Within rev-vdW-DF2, the band of the umbrella of CH3 bonded to N (2 modes per cell) at the reacting site after the step O-H* + O-Hf(C5H5)(NMe2)2* → (O)2Hf(C5H5)(NMe2)* + HNMe2 (earlier: HfCp(NMe2)3 binds at O-H and loses NMe2 as HNMe2) on amorphous SiO2 with a surface OH density of 4.1 nm⁻² (1.5 nm² supercell) (remark: not checked against measurements; one small patch, and a learned potential made the glass; the product may have lower forms) is found to have an infrared intensity (per cell, field normal to the surface) of 1.0 km/mol.

Within GGA-PBEsol, the band of the Si-H stretch of SiH bonded to three Si (one mode per cell) at the reacting site before the step Si-H* + HfCl4 → Si-Cl* + HfHCl3 on H-terminated Si(100)-(2×1) (one H per dimer atom) (1.2 nm² supercell) (remark: not checked against measurements; rough, from few k-points) is found to have an infrared intensity (per cell, summed over both in-plane directions) of 19 km/mol.

Within rev-vdW-DF2, the band of the antisymmetric N-H stretch of NH2 bonded to Si (the higher in wavenumber of 2 such; one mode per cell) on a-Si3N4 surface model with NH2 and NH terminations (areal densities of 4.3 and 4.3 nm⁻², respectively) (1.2 nm² supercell) (remark: not checked against measurements; one small patch, and a learned potential made the glass) is found to have an infrared intensity (per cell, field normal to the surface) of 3.2 km/mol.